bare Ge(100) slab with p(2×2) dimer buckling, C atom (bonded to 2 H and 2 C; one of 2 alike) of intact adsorbed BuSH, surface concentration Γ = 0.78 nm⁻²; r2SCAN on r2SCAN+rVV10 geometries; ground-state Bader charge of C 0.02 e; final-state partial charge on C from Bader analysis, including the charge of the core hole -1.08 e; adsorbate's uptake of Bader electrons in response to core ionisation (overstates the charge transfer) 0.16; range of initial-state C 1s core-level shifts among like atoms (max − min) 0.33 eV
unpassivated (110) face of rutile-structured TiO2, ordered monolayer of the sulfonic acid C6H6O3S (R-SO3H → RSO3* + H*, R = phenyl, H* on a surface anion), 3.49 molecules/nm², 2 per cell; BEEF-vdW on rev-vdW-DF2 geometries (remark: not checked against measurements; sensitive to the slab's thickness); reaction energy per molecule relative to the uncoated surface and gas-phase molecules (negative = favorable) -1.61 eV
zinc-blende GaP in F-43m, Ga on P's site, net spin 1 μB at charge -1 and 0 μB at charge -2; DD-r2SCAN; (-2/-1) double acceptor level above the valence band 1.24 eV; (-2/-1) double acceptor level below the conduction band 1.12 eV
cubic SrTiO3 (Pm-3m) doped with Sn on 12.5% of the Ti sites (2.1×10²¹ cm⁻³), neutral dopants arranged periodically, fixed undoped r2SCAN cell, without spin-orbit interaction; HSE06 on r2SCAN geometries (remark: not checked against measurements; forms that distort the whole host were lower); E(lowest split CBM level, doped) − E_CBM(undoped) -24.525 eV; spectral weight of the lowest CBM-derived level 10 %; dopant-induced shift of the second-lowest CBM sublevel 0.079 eV; spectral weight of the second-lowest level of the split conduction band edge 61 %; dopant-induced energy shift of the third-lowest level arising from conduction-band-edge splitting 0.773 eV; SW of the third-lowest conduction-band-edge sublevel 25 %
gaseous POI2, name: diiodooxophosphorus; G0W0@ωB97X-D3(BJ)//ωB97X-D3(BJ) (remark: not checked against measurements); binding energy of the occupied level numbered 1 from the HOMO, degenerate sets counted once 9.2 eV; binding energy of the occupied level numbered 2 from the HOMO, degenerate sets counted once 10.1 eV; binding energy of the occupied level numbered 3 from the HOMO, degenerate sets counted once 10.3 eV; binding energy of the occupied level numbered 4 from the HOMO, degenerate sets counted once 10.5 eV; binding energy of the occupied level numbered 5 from the HOMO, degenerate sets counted once 10.7 eV; binding energy of the occupied level numbered 6 from the HOMO, degenerate sets counted once 10.9 eV
CuCl(110), ligand transfer Cl* + Hacnac → acnac* + HCl (acnac = 4-iminopent-2-en-2-olate), which hands acnac to a top Cu atom (originally bonded to 3 Cl), 1.60 nm² cell; rev-vdW-DF2//r2SCAN+rVV10 (remark: not checked against measurements; the product has a lower form; the whole slab distorted, so it may not be the real surface); ΔE_rxn (separated reactants → separated products) 1.32 eV
one Mg adatom at the A step of Hf(0001), the step with a square microfacet; transition-state theory on r2SCAN+rVV10 with PBEsol's prefactor (remark: this method missed its lab check on barriers; the slab's magnetism may be an artefact; the prefactor is assumed, and may be tenfold off); k_ex,down per path (T = 25 °C) 1.3e-09 s⁻¹; k_ex,down per path (T = 100 °C) 2.5e-05 s⁻¹; k_ex,down per path (T = 250 °C) 1.9 s⁻¹; k_ex,down per path (T = 400 °C) 970 s⁻¹
homogeneous gas-phase silylation step MoCl4 + Si2Cl6 → Mo(SiCl3)Cl3 + SiCl4; transition-state theory with Eckart tunneling on PBE0-D3(BJ)//ωB97X-D3(BJ) (remark: not checked against measurements); base-10 logarithm of the limiting high-pressure rate constant k_∞ in cm³ molecule⁻¹ s⁻¹ at 100 °C -39.8; base-10 logarithm of the limiting high-pressure rate constant k_∞ in cm³ molecule⁻¹ s⁻¹ at 200 °C -34.6; base-10 logarithm of the limiting high-pressure rate constant k_∞ in cm³ molecule⁻¹ s⁻¹ at 300 °C -31.2; base-10 logarithm of the limiting high-pressure rate constant k_∞ in cm³ molecule⁻¹ s⁻¹ at 400 °C -28.8
pristine Ru(0001) slab, band of the C-O stretch of O bonded to C and Ru (the higher in wavenumber of 2 such; one mode per cell) at the reacting site before the step W(CO)5* → W(CO)4* + CO* (earlier: W(CO)6 dissociates at its bond to CO), 1.0 nm² per periodic cell; GGA-PBEsol (remark: such values missed their lab check in r2SCAN+rVV10); harm. freq. 1508 cm-1
α-alumina in R-3c, #167, hydrogen–zirconium complex (H_i–Zr_Al), charge -2, spin 1, about C3 symmetry, nucleus: O with 3 Al at 1.79 to 1.88 Å and 1 Zr at 2.15 Å, 2.15 Å from the atom with the most spin, mean of 3 alike; PBEsol on HSE06 geometries (remark: not a gapped ground state in this method); a_iso(¹⁷O) 0.32 MHz; anisotropic ¹⁷O hyperfine coupling constant b (A∥ = a + 2b) 2.28 MHz; ¹⁷O nuclear quadrupole coupling e²Qq/h 2.32 MHz; N↑ − N↓ in the atom's Voronoi cell 0.092 electrons
one W adatom at the A step of Ir(111), the step with a square microfacet; transition-state theory on PBEsol with r2SCAN+rVV10's prefactor (remark: the same calculation in r2SCAN+rVV10 missed its lab check on barriers; the prefactor is assumed, and may be tenfold off); k_ex,down per path (T = 25 °C) 43 s⁻¹; k_ex,down per path (T = 100 °C) 6500 s⁻¹; k_ex,down per path (T = 250 °C) 2e+06 s⁻¹; k_ex,down per path (T = 400 °C) 4.8e+07 s⁻¹
the reaction HCOOH* + O* → HCOO* + OH* on Mo(110) precovered with 6.2 O per nm², 1.12 nm² cell; RPBE//rev-vdW-DF2 (remark: the layer rearranges into a higher form than its reference, and a lower one may exist); E_TS − E_IS, with the reactants adsorbed separately as the initial state 0.23 eV
amorphous 2:1:1 indium-gallium-zinc oxide, In atom (bonded to 5 O; 3.92 Å from the defect) at an O vacancy holding one H (charge +1; as H on metal; the missing O was bonded to 1 In and 2 Ga; nearest metals Ga at 1.7 Å, Ga at 2.2 Å, In at 2.3 Å, In at 3.0 Å and Zn at 3.4 Å); r²SCAN (remark: not checked against measurements; a learned potential made the glass; without the cell's charged background, about 0.2 eV higher per unit of positive charge; with the core hole its sign may differ); ΔE_B(In 1s, initial state) with respect to the pristine-film In average 0.42 eV; In 1s binding energy shift without final-state effects, relative to the same atom in the absence of the defect -0.01 eV
reaction Ni(acac)2(g) → Ni(s) + 5/2 C2H4(g) + 4 CO(g) + CH4(g), acac: acetylacetonate; ωB97M-V with measured sublimation enthalpies (remark: this method missed its lab check); ΔH(298 K) of reaction 3.62 eV
SiHI2 adsorbed on Si-terminated PtSi(011) (axes b < a < c) precovered with 4.4 PF3 per nm², slab cell with a surface area of 1.58 nm²; rev-vdW-DF2 (remark: the layer rearranges into a lower form than its reference; an adsorbed state may be short-lived; the search may have missed a lower arrangement of the layer); net Bader charge of the adsorbate 0.11 e; work function shift upon adsorption -0.32 eV; top harmonic vibrational frequency of the adsorbed species 2168 cm-1
a-In-Ga-O (cation ratio In:Ga = 1:5), Ga atom (bonded to 4 O; 4.00 Å from the defect) at an O vacancy (charge +2; the missing O was bonded to 1 In and 2 Ga; nearest metals Ga at 2.1 Å, Ga at 2.3 Å, In at 2.4 Å, Ga at 3.1 Å and Ga at 3.2 Å); HSE06 on r2SCAN geometries (remark: such values missed their lab check; a learned potential made the glass; includes a lasting rearrangement of the glass); ⁷¹Ga quadrupole coupling C_Q (eQV_zz/h) -13.3 MHz
Si(OH)3-Si(SiH3)2GeH3/H2O etch reaction (SiGe cluster model, Si-Si bond breaking, aqueous), 3 additional explicit water molecules, pure water, associative mechanism; PBE0-D3(BJ)/SMD//B3LYP-D4 (remark: this method missed its lab check); maximum Gibbs energy rise from the reactants or any minimum to a later transition state at 25 °C 71.4 kJ/mol; log10 k (Eyring, per bond, k in s⁻¹, 25 °C, pure water) 0.3
Janus monolayer PbSnTe2 of SnS type with Sn–Te in the top sublayer and Pb–Te in the bottom sublayer, relaxed from a polar initial structure; r2SCAN+rVV10 (remark: not checked against measurements); cation effective charge over the full polar displacement 6.2 e
the gas-phase abstraction MoCp2Cl2 + SiH3 → MoCp2Cl + SiH3Cl; PW6B95-D3(BJ) on a saddle from the learned potential OrbMol-v2 (remark: not checked against measurements; DFT didn't confirm this saddle); TS electronic energy relative to isolated reactants (doublet surface) 5.8 kJ/mol
cyclo[CH2CH2CH2CH2CH2] adsorbed on Si/Ti-terminated C54-TiSi2(131) (axes a < b < c); rev-vdW-DF2 (remark: this method missed its lab check on binding energies); ΔG_ads (harmonic approximation, 200 °C, 10 Pa) 0.46 eV; ΔG_ads (harmonic approximation, 300 °C, 10 Pa) 0.72 eV; ΔG_ads (harmonic approximation, 400 °C, 10 Pa) 0.97 eV
AlN in F-43m; r²SCAN; net Bader charge of Al on the site with 4 N nearest neighbors 2.40 e; net Bader charge of N on the site with 4 Al nearest neighbors -2.40 e
SiOₓ glass (x = 1.5, simulated as Si44O66), reaction Si-O + HCl → Si-Cl + H-O of one molecule with one Si-O bond, for one 1.66 Å bond between the attacked Si (bound to 2 O, 2 Si) and the leaving O (bound to 2 Si, bond angle 145°), selected for a low-energy transition state; r2SCAN+rVV10 (remark: barely checked against measurements; the glass is a bond-switching model; probably about 0.2 eV too low, to judge by coupled cluster on molecules); energy of the transition state with respect to the separated reactants (free molecule and glass) 0.23 eV; reaction barrier measured from the molecule's most stable state beside the bond 0.66 eV
Si(CH3)3(OCH(CH2N(CH3)2)(CH3)) adsorbed on Cu(111); r2SCAN+rVV10//rev-vdW-DF2 (remark: the same calculation in rev-vdW-DF2 missed its lab check); E_ad (negative = bound) -1.25 eV; ΔE_f (references: CH4(g), NH3(g), H2O(g), SiH4(g), H2(g)) 3.75 eV
Ni(CH3N(CH2)CH2CH2N(CH3)CH3)Cl2* dissociation to NiCl2* and CH3N(CH2)CH2CH2N(CH3)CH3* on Al-terminated Ni2Al3(10-11); rev-vdW-DF2 (remark: this method missed its lab check); intrinsic activation energy of the surface step, from the adsorbed reactant 0.57 eV
gas-phase dissociation BMe2(tBu)⁺ → BMe(tBu)⁺ + CH3; ωB97M-V//ωB97X-D3(BJ) (remark: not checked against measurements); dissociation energy D_0 1.43 eV
an extra Ge atom in amorphous Ni60Nb40, relaxed from the largest voids, mean over sites; r²SCAN (remark: not checked against measurements; a learned potential made the glass); solution energy relative to bulk Ge -0.29 eV; E_sol(TS) of the lowest-barrier hop, ref. bulk Ge 1.00 eV
Ru(CH3)Cl(CO)3* + H* → RuCl(CO)3* + CH4* on RuAl(110) (Al/Ru termination); harmonic transition-state theory on RPBE//rev-vdW-DF2 (remark: a much lower path may exist); log10(k_f/s⁻¹) at 200 °C, per site at unit coverages -1.8; log10(k_f/s⁻¹) at 300 °C, per site at unit coverages 1.0; log10(k_f/s⁻¹) at 400 °C, per site at unit coverages 3.0; log10 of the reverse rate constant in s⁻¹ at 300 °C, per site at unit coverages -1.3
CO on Si(100)-(2×1) with each dimer atom capped by a single Br, undissociated, 0.85 molecules/nm²; r2SCAN+rVV10; minimum non-bonding separation of adsorbate C from surface Br 3.55 Å; largest change in carbon-oxygen bond length on adsorption 0.000 Å
bixbyite indium oxide in Ia-3, #206, zinc–gallium complex (Zn_In–Ga_In), charge 0, spin 1/2, on the In site with 6 O at a mean 2.18 Å and the In site with 6 O at a mean 2.19 Å, about C1 symmetry, nucleus: In with 6 O at 2.13 to 2.31 Å, 2.31 Å from the atom with the most spin; r2SCAN on HSE06 geometries (remark: a lower, rearranged state exists); e²Qq/h of ¹¹⁵In 162 MHz; N↑ − N↓ in the atom's Voronoi cell -0.005 electrons
a single Au adatom at a B step (with a triangular microfacet) of Pd(111); transition-state theory on r2SCAN+rVV10 with PBEsol's prefactor (remark: this method missed its lab check on barriers; the slab's magnetism may be an artefact); step-down hop rate per path at 25 °C 3600 s⁻¹; step-down hop rate per path at 100 °C 200000 s⁻¹; step-down hop rate per path at 250 °C 1.8e+07 s⁻¹; step-down hop rate per path at 400 °C 2.3e+08 s⁻¹
BAs (space group F-43m) doped with Ge to 1.1×10²¹ cm⁻³ (3.12% substitution of B), neutral dopants in a periodic supercell, undoped r2SCAN lattice parameters; r²SCAN (remark: not checked against measurements); spin-orbit-induced change in the band-filling energy E_F − E_c of the undoped host at equivalent rigid-band electron doping 0.000 eV
B diffusion along the coincidence interface of Rh(111) with O-terminated α-quartz SiO2(0001), matched at 13:4 surface cells, rotated by 13.9°, SiO2 strained by -1.5% and -1.5%; GGA-PBEsol (remark: the same calculation in r2SCAN missed its lab check; an idealized interface; metastable, as the host can rebuild around the defect; some host atoms leave their sites in the lowest form); energy difference between interstitial B and the most stable state of B there 1.13 eV